[TM] D022 niobium trialuminide, (1 0 0)-oriented surface, 3.8 Å film: near-Fermi-level density of states (DOS, window half-width ≈ 0.2 eV) = 0.917 states/eV per atom
[r²SCAN+rVV10] Ni2PdSc3 in P4/mmm, no. 123: near-Fermi-level density of states (DOS, window half-width ≈ 0.2 eV) = 0.576 states/eV per atom
[r²SCAN+SOC] AuGeLa2 in Fm-3m, no. 225, (1 1 0)-oriented surface, 7.9 Å film: near-Fermi-level density of states (DOS, window half-width ≈ 0.2 eV) = 0.890 states/eV per atom
[r²SCAN+SOC] BaAu2InSn in P4/nmm, (110) surface, 9.8 Å film: near-Fermi-level density of states (DOS, window half-width ≈ 0.2 eV) = 0.443 states/eV per atom
[BLYP] BP2Ti6 in P-62m, no. 189, (10-10)-oriented surface, 16.9 Å film: near-Fermi-level density of states (DOS, window half-width ≈ 0.2 eV) = 0.824 states/eV per atom
[DFT-HSE06] IrB in Cmcm, (100) surface, 4.0 Å film: near-Fermi-level density of states (DOS, window half-width ≈ 0.2 eV) = 0.358 states/eV per atom
[BEEF-vdW] MgN5Ti4 in Immm, no. 71, (0 0 1)-oriented surface, 14.9 Å film: near-Fermi-level density of states (DOS, window half-width ≈ 0.2 eV) = 0.438 states/eV per atom
[r²SCAN+SOC] Ba2CuN2 in I4/mmm, no. 139: near-Fermi-level density of states (DOS, window half-width ≈ 0.2 eV) = 0.725 states/eV per atom
[DFT-r2SCAN] Au2MgSc in P63/mmc, no. 194, (10-10)-oriented surface, 11.8 Å film: near-Fermi-level density of states (DOS, window half-width ≈ 0.2 eV) = 0.621 states/eV per atom
[DFT-r2SCAN] CoFeNi4Pt4 in P4mm, no. 99, (1 1 0)-oriented surface, 5.6 Å film: near-Fermi-level density of states (DOS, window half-width ≈ 0.2 eV) = 0.906 states/eV per atom, spin polarisation of the electronic states near the Fermi level = -62.43 %, maximum local spin moment = 3.337 μ_B
[r²SCAN-L] AgPd3 in P63/mmc, no. 194: near-Fermi-level density of states (DOS, window half-width ≈ 0.2 eV) = 1.175 states/eV per atom
[DFT-r2SCAN] MoN2V in P-6m2, no. 187: near-Fermi-level density of states (DOS, window half-width ≈ 0.2 eV) = 0.471 states/eV per atom, average electron speed at the Fermi level = 4.344 10⁵ m/s